compound; space group; theory; result
V₂RhPt intermetallic; No. 65; r²SCAN; "elastic constant (C44) 143 GPa; elastic constant (C55) 51.0 GPa; elastic constant (C66) 142 GPa"
Fe2B2O5; P-1; r2SCAN+U; "elastic constant (C45) -10.6 GPa; elastic constant (C46) 8.7 GPa; elastic constant (C56) -7.3 GPa"
Gd2ZnTiO6; P21/c; r²SCAN; "elastic constant (C11) 287 GPa; elastic constant (C12) 134 GPa; elastic constant (C13) 130 GPa; elastic constant (C22) 279 GPa; elastic constant (C23) 149 GPa; elastic constant (C33) 252 GPa"
MgBi₂ intermetallic; No. 12; r2SCAN+rVV10; "elastic constant (C44) 11.9 GPa; elastic constant (C55) 16.2 GPa; elastic constant (C66) 15.2 GPa; elastic constant (C15) -6.3 GPa; elastic constant (C25) -2.6 GPa; elastic constant (C35) 2.8 GPa"
ordered TiSe₀.₅S₁.₅; No. 6; r2SCAN+rVV10; "elastic constant (C44) 13.3 GPa; elastic constant (C55) 12.7 GPa; elastic constant (C66) 53.2 GPa; elastic constant (C15) 3.3 GPa; elastic constant (C25) -3.8 GPa; elastic constant (C35) 0.1 GPa"
Ca2Ni2Rh; Immm; r²SCAN; "elastic constant (C11) 184 GPa; elastic constant (C12) 84.2 GPa; elastic constant (C13) 34.0 GPa; elastic constant (C22) 149 GPa; elastic constant (C23) 40.6 GPa; elastic constant (C33) 123 GPa"
Li2SnF6; P42/mnm; r²SCAN; "elastic constant (C11) 85.0 GPa; elastic constant (C12) 50.2 GPa; elastic constant (C13) 29.9 GPa; elastic constant (C33) 104 GPa; elastic constant (C44) 29.7 GPa; elastic constant (C66) 49.9 GPa"
FeV₂(PO₄)₃; No. 2; r2SCAN+U; "elastic constant (C11) 200 GPa; elastic constant (C12) 125 GPa; elastic constant (C13) 105 GPa; elastic constant (C22) 207 GPa; elastic constant (C23) 112 GPa; elastic constant (C33) 234 GPa"
TlIO₄; No. 88; r²SCAN; "elastic constant (C11) 36.3 GPa; elastic constant (C12) 25.8 GPa; elastic constant (C13) 20.1 GPa; elastic constant (C33) 36.2 GPa; elastic constant (C44) 10.7 GPa; elastic constant (C66) 13.8 GPa"
indium tin selenide (In₂SnSe₃); No. 11; r2SCAN+rVV10; "elastic constant (C11) 35.9 GPa; elastic constant (C12) 16.5 GPa; elastic constant (C13) 16.3 GPa; elastic constant (C22) 55.7 GPa; elastic constant (C23) 20.4 GPa; elastic constant (C33) 46.2 GPa"
Ba2Ag3In; Cm; r²SCAN; "elastic constant (C11) 45.5 GPa; elastic constant (C12) 26.4 GPa; elastic constant (C13) 19.9 GPa; elastic constant (C22) 61.9 GPa; elastic constant (C23) 33.6 GPa; elastic constant (C33) 50.8 GPa"
yttrium rhodium palladium boride (YRh₂PdB); No. 123; r²SCAN; "elastic constant (C11) 328 GPa; elastic constant (C12) 129 GPa; elastic constant (C13) 106 GPa; elastic constant (C33) 325 GPa; elastic constant (C44) 54.5 GPa; elastic constant (C66) 89.1 GPa"
CaSn3Se4; Pm; r2SCAN+rVV10; "elastic constant (C11) 61.8 GPa; elastic constant (C12) 40.3 GPa; elastic constant (C13) 15.8 GPa; elastic constant (C22) 83.0 GPa; elastic constant (C23) 12.4 GPa; elastic constant (C33) 83.1 GPa"
HfRh₄ intermetallic; No. 87; r²SCAN; elastic constant (C16) -26.8 GPa
strontium vanadium oxide (Sr₁₆V₁₂O₃₉); No. 1; r2SCAN+U; "elastic constant (C45) 0.0 GPa; elastic constant (C46) -0.1 GPa; elastic constant (C56) -0.1 GPa"
copper tungsten oxide (CuWO₄); No. 2; r²SCAN; "elastic constant (C11) 112 GPa; elastic constant (C12) 59.8 GPa; elastic constant (C13) 39.8 GPa; elastic constant (C22) 182 GPa; elastic constant (C23) 93.1 GPa; elastic constant (C33) 171 GPa"
niobium manganese phosphide (NbMnP); No. 62; r²SCAN; "elastic constant (C44) 137 GPa; elastic constant (C55) 112 GPa; elastic constant (C66) 162 GPa"
Sc₂RuIr intermetallic; No. 225; r²SCAN; "elastic constant (C11) 293 GPa; elastic constant (C12) 105 GPa; elastic constant (C44) 70.1 GPa"
strontium chromium hafnium oxide (Sr₂CrHfO₆); No. 87; r2SCAN+U; "elastic constant (C11) 307 GPa; elastic constant (C12) 107 GPa; elastic constant (C13) 108 GPa; elastic constant (C33) 337 GPa; elastic constant (C44) 92.4 GPa; elastic constant (C66) 129 GPa"
VRh₃In₂ intermetallic; No. 123; r²SCAN; "elastic constant (C11) 277 GPa; elastic constant (C12) 107 GPa; elastic constant (C13) 166 GPa; elastic constant (C33) 229 GPa; elastic constant (C44) 92.8 GPa; elastic constant (C66) 70.1 GPa"
Ag2InAlO4; P-3m1; r²SCAN; "elastic constant (C11) 210 GPa; elastic constant (C12) 90.1 GPa; elastic constant (C13) 84.0 GPa; elastic constant (C33) 413 GPa; elastic constant (C44) 11.3 GPa; elastic constant (C14) -1.3 GPa"
SrCuIn intermetallic; No. 12; r²SCAN; "elastic constant (C44) 24.9 GPa; elastic constant (C55) 12.1 GPa; elastic constant (C66) 30.9 GPa; elastic constant (C15) 8.6 GPa; elastic constant (C25) 10.4 GPa; elastic constant (C35) -8.6 GPa"
GdB2C2; P4/mbm; r²SCAN; "elastic constant (C11) 506 GPa; elastic constant (C12) 202 GPa; elastic constant (C13) 46.6 GPa; elastic constant (C33) 222 GPa; elastic constant (C44) 95.1 GPa; elastic constant (C66) 190 GPa"
zinc vanadium nitride (Zn₂VN₃); No. 36; r²SCAN; "elastic constant (C44) 58.9 GPa; elastic constant (C55) 61.3 GPa; elastic constant (C66) 64.7 GPa"
HfTi3N2; Amm2; r²SCAN; "elastic constant (C55) 155 GPa; elastic constant (C66) 144 GPa"
V3Cr3B4; Amm2; r²SCAN; "elastic constant (C44) 239 GPa; elastic constant (C55) 225 GPa; elastic constant (C66) 223 GPa"
potassium neodymium copper sulfide (KNd₂CuS₄); No. 63; r²SCAN; "elastic constant (C44) 23.3 GPa; elastic constant (C55) 28.6 GPa; elastic constant (C66) 38.7 GPa"
strontium platinum oxide (Sr₂Pt₃O₈); No. 12; r²SCAN; elastic constant (C46) -2.2 GPa
MnSe₂O₅; No. 15; r2SCAN+U; "elastic constant (C44) 18.6 GPa; elastic constant (C55) 11.6 GPa; elastic constant (C66) 38.6 GPa; elastic constant (C15) -0.3 GPa; elastic constant (C25) -1.9 GPa; elastic constant (C35) 0.2 GPa"
magnesium vanadium oxide (Mg₆VO₈); No. 225; r2SCAN+U; "elastic constant (C11) 232 GPa; elastic constant (C12) 109 GPa; elastic constant (C44) 127 GPa"
PdPt₆Zn₂ intermetallic; No. 12; r²SCAN; elastic constant (C46) -12.5 GPa
Ca₂In₈Al intermetallic; No. 123; r²SCAN; "elastic constant (C11) 65.1 GPa; elastic constant (C12) 27.4 GPa; elastic constant (C13) 37.6 GPa; elastic constant (C33) 56.7 GPa; elastic constant (C44) 14.3 GPa; elastic constant (C66) 15.6 GPa"